## WTa2HfO10 (space group P4), at p = 10 GPa
r2SCAN results
strong-absorption onset (α = 10 μm⁻¹): 4.092 eV
reflectance R at λ = 589 nm: 16.16 %
refractive index at 589 nm: 2.344
k at 589 nm: 0.000
refractive index at 193 nm: 2.590